Calculated properties

Compound	Space group	Case	Method	Result
Al5Mo	R-3c, no. 167	-	GGA-PBEsol	density of states within about 0.4 eV of the Fermi energy 0.275 states/eV per atom
orthorhombic lanthanum indium oxide	-	substitutional gallium on the indium site, 25% Ga	r2SCAN+SOC	calculated widest DOS gap near the Fermi level E_F 3.612 eV; calculated occupied-unoccupied gap 3.612 eV